DFT results

Task: estimate the MACE-MPA-0 (machine-learned potential) result for NbTaAl<sub>2</sub>O<sub>8</sub> [Cm] (biaxially strained by +1% in the (010) plane).
Answer: energy relative to the unstrained cell 2.321 meV/atom and mean in-plane stress, positive in tension 2.976 GPa

Q: What does PBEsol give for Na<sub>2</sub>HCl [R-3m] (biaxially strained by -2.4% in the (0001) plane)?
A: The energy relative to the unstrained cell is 3.605 meV/atom and the mean in-plane stress, positive in tension is -1.304 GPa.

Task: estimate the PET-OMAD-S (machine-learned potential) result for delta-tungsten mononitride [P-6m2] (strained +5.4% in shear between [11-20] and [0001]).
Answer: energy relative to the unstrained cell 6.826 meV/atom and shear stress 3.906 GPa

Task: estimate the PET-OMat-S+D3(BJ) (machine-learned potential) result for Bi<sub>3</sub>SbTe<sub>6</sub> [R3m] (biaxially strained by +0.5% in the (001) plane).
Answer: energy relative to the unstrained cell 0.246 meV/atom and mean in-plane stress, positive in tension 0.234 GPa